Simulation summary

* Cr₂MnO₈ in P3̄: rVV10 energy of formation -1.80 eV per atom
* ZnSnHfN in Cmcm: r2SCAN energy of formation -0.31 eV per atom
* Al₂Zn₃Si₃N₈ in Pm: PET-MAD-S 1.6 (machine-learned potential) energy of formation -0.81 eV per atom
* AlPd₅Ag in P1: r2SCAN energy of formation -0.36 eV per atom
* GaAlSe3 in C2/m: HSE06+D3(BJ) (remark: doubtful: it includes the strain energy of another functional's geometry) energy of formation -0.73 eV per atom
* Ti₄N₄SO in Cm: SevenNet-0 (machine-learned potential) energy of formation -1.57 eV per atom
* Ca3Hf2SnN6 in C2/m: MS0 energy of formation -1.23 eV per atom
* Zr2SSe3 in Pmn21, sheet, 1 layer: mBEEF (remark: doubtful: it includes the strain energy of another functional's geometry) energy of formation -1.51 eV per atom
* Cd₂EuSb₂ in P3̄m1: PBEsol energy of formation -0.50 eV per atom
* Ni3Ag5 in Cmmm: PBEsol energy of formation 0.24 eV per atom
* Y₂Sb in I4/mmm: PBEsol energy of formation -0.88 eV per atom
* Pb₃SnOs₄V₄Li₄ in P4̄3m: PBEsol energy of formation 0.10 eV per atom
* CoNb₂TiHf₃Sb₂ in Amm2: HSE06 energy of formation -0.36 eV per atom
* Nb₂Ba₂O₇ in C2/m: HSE06 energy of formation -2.96 eV per atom
* Ag₃PTe₂S₂ in Pc: SCAN+rVV10 (remark: doubtful: it includes the strain energy of another functional's geometry) energy of formation -0.09 eV per atom
* ordered Ga₀.₅Al₀.₅P₀.₂₅Sb₀.₇₅ in Pmm2: r2SCAN+D3(BJ) energy of formation -0.29 eV per atom
* ordered Hg₀.₅Zn₀.₅Se in I4̄2d: HSE06 energy of formation -0.59 eV per atom
* CuPd₂Fe in P4/mmm: PBEsol energy of formation -0.08 eV per atom
* MoNbN in P3m1: HSE06 (remark: doubtful: it includes the strain energy of another functional's geometry) energy of formation -0.49 eV per atom
* Y₃GeTe₂ in C2/m: r2SCAN energy of formation -1.53 eV per atom
* Ga₆AuRu₅ in Immm: PBEsol energy of formation -0.32 eV per atom
* In₂ZnSe₄ in P4̄2m: PET-OMat-S (machine-learned potential) energy of formation -0.60 eV per atom
* NaHgSe in C2/m: LDA (remark: doubtful: it includes the strain energy of another functional's geometry) energy of formation -0.51 eV per atom
* AlAgYLa in F4̄3m: OFR2 (remark: doubtful: it includes the strain energy of another functional's geometry) energy of formation -0.32 eV per atom